Simulation summary

Formula  Space group  System  Functional  Result
Sc2Ru5B4  Pbam  -  r2SCAN  density 8.36 g/cm³; energy above competing phases -120 meV/atom; cohesive energy 6.53 eV/atom; states at Fermi level 0.25 per eV per atom
Ta9VO25  I-4  -  r2SCAN  formation energy -3.1 eV/atom
V2NiGa (112)  Immm  -  r2SCAN  work function 4.5 eV
CaTcO3 (100)  Pnma  -  r2SCAN  surface energy 1.6 J/m2
Ca2Rh3P  R-3m  -  Meep, on r2SCAN  wire grid's extinction ratio at 365 nm 19.6 dB; wire grid's transmittance at 365 nm 63 %
TiNb2C2  R-3m  -  r2SCAN, at 300 K with vibrations  volume at 300 K with vibrations by r2SCAN 12.63 Å³ per atom
HfRuGe  P-62m  -  r2SCAN, intrinsic part, bands filled at 300 K  spin Hall conductivity in r2SCAN with the spin along its own flow 321 ħ/e S/cm; spin Hall conductivity in r2SCAN -237 ħ/e S/cm
PbLu2Te4  P2/m  temperature: 600, carriers: electrons, doping: 19  r2SCAN's bands with HSE06's correction to the gap (with spin-orbit coupling)  calculated band gap with spin-orbit coupling 1.18 eV